First-principles data

[LC-ωPBE-D3(BJ)/SMD//B3LYP-D4] Si–N bond cleavage by aqueous NH2O⁻ in the silicon nitride cluster model SiF3-N(SiH3)2, explicit solvation by 3 further H2O, 1 mol dm⁻³ etchant, by an associative mechanism (remark: this method missed its lab check; in ωB97M-V/SMD it lies below a neighboring minimum, so is no barrier from that side): Gibbs energy of the sixth transition state relative to the separated reactants (Si-N breaks, 25 °C) = -65.9 kJ/mol
[PBE0-D3(BJ)/SMD//B3LYP-D4] H2SO4-assisted hydrolysis of the Si–N bond in the silicon nitride cluster model Si(NHSiH3)2F-NHSiH3 in aqueous solution, associative route in 1 M pre-associated etchant with 3 extra explicit solvent waters (remark: this method missed its lab check): Gibbs energy of the sixth transition state relative to the separated reactants (Si-N breaks, 25 °C) = 21.2 kJ/mol, Gibbs energy of the product complex relative to the separated reactants (25 °C) = -33.6 kJ/mol
[ωB97M-V/C-PCM//B3LYP-D4] the aqueous cleavage of the Si-N bond of SiF3-NHSiH3 (a cluster model of silicon nitride) by water (helped by H2SO4), 3 further explicit waters, etchant at 1 mol/L, its parts already together, associative path (remark: this method missed its lab check; no saddle was found, so a constrained structure stands in for it): Gibbs energy of the sixth transition state relative to the separated reactants (Si-N breaks, 25 °C) = 17.5 kJ/mol